Computed values

LDA gives Ba-substituted perovskite SrTiO₃ (3 Ba on Sr sites per 4 formula units) (lowest arrangement found, (110) film at -2% biaxial strain, space group Pmm2, pseudocubic axes a ≤ b) (remark: the same calculation in PBEsol on the r2SCAN+rVV10 structure missed its lab check; for one orientation of the dopants) an optical permittivity along a of 6.29, an optical permittivity along b of 6.29 and an optical permittivity along c of 6.55. PBEsol on r2SCAN+rVV10 geometries gives perovskite SrTiO3 with 1 La for Sr and 1 Al for Ti in 4 formula units (lowest arrangement found, (111) film at +2% biaxial strain, space group P1, pseudocubic axes a ≤ b ≤ c) (remark: this method missed its lab check; for one orientation of the dopants) an optical permittivity along a of 5.66, an optical permittivity along b of 5.72 and an optical permittivity along c of 5.74. GGA-PBEsol predicts that a perovskite (SrTiO₃)_4 cell with 1 O missing and Zn occupying 1 of the Ti positions (stress-free monoclinic Cm phase, most stable ordering found, pseudocubic frame with a ≤ b ≤ c) (remark: the same calculation in PBEsol on the r2SCAN+rVV10 structure missed its lab check) has an optical permittivity along a of 5.41, an optical permittivity along b of 5.27 and an optical permittivity along c of 5.10. LDA gives rutile-phase TiO₂ containing 1 Pb and 2 Ta in place of Ti atoms per 8 formula units (stress-free Cm structure, most stable atomic arrangement found, ideal rutile cell setting (a ≤ b)) (remark: the same calculation in PBEsol on the r2SCAN+rVV10 structure missed its lab check) an optical permittivity along a of 5.96, an optical permittivity along b of 5.96 and an optical permittivity along c of 7.25. GGA-PBEsol predicts that anatase-phase TiO₂ with 1 Ti replaced by Sr and 2 O replaced by F in a cell of 16 formula units (stress-free P-4m2 cell, most stable atomic arrangement found, axes from the ideal anatase unit cell (a ≤ b)) (remark: the same calculation in PBEsol on the r2SCAN+rVV10 structure missed its lab check) has an optical permittivity along a of 6.16, an optical permittivity along b of 6.16 and an optical permittivity along c of 5.83. PBEsol on r2SCAN+rVV10 geometries gives Pb-substituted anatase TiO₂ with 1 Pb on the Ti sublattice and 1 vacancy on the O sublattice per 16 f.u. (most stable configuration found, fully relaxed, Pm symmetry, ideal anatase axes, a ≤ b) (remark: this method missed its lab check) an optical permittivity along a of 6.60, an optical permittivity along b of 6.79 and an optical permittivity along c of 6.20. LDA gives rutile TiO2 ((101) film strained 25% of the way to the lattice of MoO2, space group P21/c, the ideal rutile cell's axes) (remark: the same calculation in PBEsol on the r2SCAN+rVV10 structure missed its lab check) an optical permittivity along a of 7.32, an optical permittivity along b of 7.42 and an optical permittivity along c of 8.94. PBEsol on r2SCAN+rVV10 geometries gives rutile-type TiO₂ with 1 substitutional Al on the Ti sublattice and 1 interstitial H per 8-formula-unit cell (most stable arrangement found, (110)-oriented film, +2% in-plane biaxial strain, P1 symmetry, axes of the ideal rutile cell, a ≤ b) (remark: this method missed its lab check) an optical permittivity along a of 6.29, an optical permittivity along b of 6.34 and an optical permittivity along c of 7.37. GGA-PBEsol predicts that perovskite BaZrO3 with 4 Ca for Ba in 8 formula units (one quasi-random cell, stress-free, space group Pm, pseudocubic axes a ≤ b ≤ c) (remark: the same calculation in PBEsol on the r2SCAN+rVV10 structure missed its lab check) has an optical permittivity along a of 4.84, an optical permittivity along b of 4.80 and an optical permittivity along c of 4.84. PBEsol on r2SCAN+rVV10 geometries gives (Ga, F) co-substituted perovskite CaTiO₃ (1 Ga on Ti sites and 1 F on O sites per 8 formula units) (stress-free P1 cell, most stable ordering found, pseudocubic frame with a ≤ b ≤ c) (remark: this method missed its lab check) an optical permittivity along a of 5.82, an optical permittivity along b of 5.86 and an optical permittivity along c of 5.68. GGA-PBEsol gives anatase TiO2 ((112) film at +3% biaxial strain, space group C2/c, the ideal anatase cell's axes a ≤ b) (remark: the same calculation in PBEsol on the r2SCAN+rVV10 structure missed its lab check) an optical permittivity along a of 6.87, an optical permittivity along b of 6.87 and an optical permittivity along c of 6.39. PBEsol on r2SCAN+rVV10 geometries gives Y-substituted anatase TiO₂ with 2 Y on the Ti sublattice and 1 vacancy on the O sublattice per 16 f.u. (minimum-energy configuration among those examined, symmetry P1, at zero applied stress, ideal anatase axes ordered a ≤ b) (remark: this method missed its lab check; the anatase cell is probably only metastable) an optical permittivity along a of 6.14, an optical permittivity along b of 5.85 and an optical permittivity along c of 5.59. GGA-PBEsol predicts that perovskite SrTiO3 with 2 Na for Sr and 1 O vacancy in 4 formula units (lowest arrangement found, stress-free, space group Cm, pseudocubic axes a ≤ b ≤ c) (remark: the same calculation in PBEsol on the r2SCAN+rVV10 structure missed its lab check) has an optical permittivity along a of 5.30, an optical permittivity along b of 4.87 and an optical permittivity along c of 4.62. LDA predicts that Ruddlesden-Popper Sr3Ti2O7 ((001) film at +0.5% biaxial strain, space group I4/mmm, the ideal Ruddlesden-Popper cell's axes a ≤ b) (remark: the same calculation in PBEsol on the r2SCAN+rVV10 structure missed its lab check) has an optical permittivity along a of 5.53, an optical permittivity along b of 5.53 and an optical permittivity along c of 5.30. GGA-PBEsol gives Ruddlesden-Popper-type Sr₂TiO₄ with 2 La and 2 Sc substituting for Sr and Ti, respectively, per 4 formula units (lowest arrangement found, stress-free, space group Pc, the ideal Ruddlesden-Popper cell's axes a ≤ b) (remark: the same calculation in PBEsol on the r2SCAN+rVV10 structure missed its lab check) an optical permittivity along a of 4.73, an optical permittivity along b of 4.73 and an optical permittivity along c of 4.63. LDA gives the anatase modification of TiO₂ ((001) film strained 50% of the way to the lattice of LaNiO3, space group I41/amd, the ideal anatase cell's axes a ≤ b) (remark: the same calculation in PBEsol on the r2SCAN+rVV10 structure missed its lab check) an optical permittivity along a of 6.91, an optical permittivity along b of 6.91 and an optical permittivity along c of 6.30. PBEsol on r2SCAN+rVV10 geometries predicts that anatase TiO2 with 3 Hf for Ti in 8 formula units (one quasi-random cell, stress-free, space group P2, the ideal anatase cell's axes a ≤ b) (remark: this method missed its lab check) has an optical permittivity along a of 5.75, an optical permittivity along b of 5.75 and an optical permittivity along c of 5.29. LDA predicts that SrTiO₃ (perovskite) (I4/mcm, cell relaxed at zero pressure, pseudocubic frame with a ≤ b ≤ c) (remark: the same calculation in PBEsol on the r2SCAN+rVV10 structure missed its lab check) has an optical permittivity along a of 6.33, an optical permittivity along b of 6.33 and an optical permittivity along c of 6.37. LDA gives rutile-phase TiO₂ containing 1 Be and 1 W in place of Ti atoms per 8 formula units (lowest-energy configuration found, relaxed to zero stress, space group P1, parent rutile axes with a ≤ b) (remark: the same calculation in PBEsol on the r2SCAN+rVV10 structure missed its lab check; the rutile cell is partly reconstructed) an optical permittivity along a of 6.52, an optical permittivity along b of 6.59 and an optical permittivity along c of 6.95. GGA-PBEsol gives anatase-phase TiO₂ with 1 Ti replaced by Ga and 1 O replaced by Cl in a cell of 16 formula units (minimum-energy configuration among those examined, symmetry P1, at zero applied stress, ideal anatase axes ordered a ≤ b) (remark: the same calculation in PBEsol on the r2SCAN+rVV10 structure missed its lab check) an optical permittivity along a of 6.62, an optical permittivity along b of 6.54 and an optical permittivity along c of 6.07. LDA predicts that CaTiO₃ (perovskite) (epitaxial (110) film, 0% in-plane biaxial strain, P-1 symmetry, axes apc ≤ bpc) (remark: the same calculation in PBEsol on the r2SCAN+rVV10 structure missed its lab check) has an optical permittivity along a of 6.30, an optical permittivity along b of 6.30 and an optical permittivity along c of 6.30. r2SCAN+rVV10 gives SrTiO₃ perovskite with 2 N on O sites and 1 oxygen vacancy per 4 f.u. (stress-free P1 cell, most stable ordering found, pseudocubic frame with a ≤ b ≤ c) (remark: not checked against measurements; from finite fields, so perhaps 2-3% low) an optical permittivity along a of 5.34, an optical permittivity along b of 5.65 and an optical permittivity along c of 5.55. LDA predicts that rutile TiO2 with 1 La for Ti and 1 interstitial H in 8 formula units (lowest arrangement found, stress-free, space group P1, the ideal rutile cell's axes a ≤ b) (remark: the same calculation in PBEsol on the r2SCAN+rVV10 structure missed its lab check; the rutile cell is partly reconstructed) has an optical permittivity along a of 5.56, an optical permittivity along b of 5.72 and an optical permittivity along c of 6.55. GGA-PBEsol predicts that perovskite BaTiO3 ((001) film at +3% biaxial strain, space group Amm2, pseudocubic axes a ≤ b) (remark: the same calculation in PBEsol on the r2SCAN+rVV10 structure missed its lab check) has an optical permittivity along a of 5.39, an optical permittivity along b of 5.39 and an optical permittivity along c of 6.02. GGA-PBEsol gives Be-substituted rocksalt MgO (3 Be_Mg per 16-f.u. cell) (stress-free monoclinic Cm phase, most stable ordering found, pseudocubic frame with a ≤ b ≤ c) (remark: the same calculation in PBEsol on the r2SCAN+rVV10 structure missed its lab check) an optical permittivity along a of 3.18, an optical permittivity along b of 3.18 and an optical permittivity along c of 3.18. GGA-PBEsol gives an anatase cell of 8 TiO₂ units with scandium replacing 2 of the titanium atoms and 2 Li in the interstices (stress-free P-1 cell, most stable atomic arrangement found, axes from the ideal anatase unit cell (a ≤ b)) (remark: the same calculation in PBEsol on the r2SCAN+rVV10 structure missed its lab check; functionals give different space groups) an optical permittivity along a of 5.80, an optical permittivity along b of 5.64 and an optical permittivity along c of 5.36. PBEsol on r2SCAN+rVV10 geometries gives rutile-structured TiO₂ ((101)-oriented film fully strained on RuO₂, P21/c symmetry, axes of the ideal rutile cell) (remark: this method missed its lab check) an optical permittivity along a of 7.61, an optical permittivity along b of 7.37 and an optical permittivity along c of 8.78. LDA gives rutile-phase TiO₂ containing 1 Zn and 1 W in place of Ti atoms per 8 formula units (stress-free Cm structure, most stable atomic arrangement found, ideal rutile cell setting (a ≤ b)) (remark: the same calculation in PBEsol on the r2SCAN+rVV10 structure missed its lab check; functionals give different space groups) an optical permittivity along a of 7.09, an optical permittivity along b of 7.09 and an optical permittivity along c of 7.58. GGA-PBEsol gives an anatase cell of 8 TiO₂ units with 6 of its titanium atoms replaced by hafnium (single quasirandom supercell with C2/m symmetry at zero stress, a ≤ b along the ideal anatase axes) (remark: the same calculation in PBEsol on the r2SCAN+rVV10 structure missed its lab check) an optical permittivity along a of 4.78, an optical permittivity along b of 4.74 and an optical permittivity along c of 4.51. PBEsol on r2SCAN+rVV10 geometries gives anatase-phase TiO₂ with tantalum substituting for 4 of the titanium atoms and 1 titanium vacancy in 12 formula units (minimum-energy configuration among those examined, symmetry P1, at zero applied stress, ideal anatase axes ordered a ≤ b) (remark: this method missed its lab check) an optical permittivity along a of 6.05, an optical permittivity along b of 6.00 and an optical permittivity along c of 5.55. LDA predicts that Be-substituted rocksalt MgO (5 Be_Mg per 16-f.u. cell) (stress-free P1 cell, most stable ordering found, pseudocubic frame with a ≤ b ≤ c) (remark: the same calculation in PBEsol on the r2SCAN+rVV10 structure missed its lab check; the rock-salt cell is probably only metastable) has an optical permittivity along a of 3.13, an optical permittivity along b of 3.14 and an optical permittivity along c of 3.12. GGA-PBEsol gives TiO₂ in the rutile structure with Al on 2 of the Ti sites and 1 O site left vacant in 16 formula units (lowest arrangement found, (100) film at -2% biaxial strain, space group Cm, the ideal rutile cell's axes) (remark: the same calculation in PBEsol on the r2SCAN+rVV10 structure missed its lab check; the rutile cell can't hold a distortion that may lower it) an optical permittivity along a of 6.25, an optical permittivity along b of 6.01 and an optical permittivity along c of 7.62.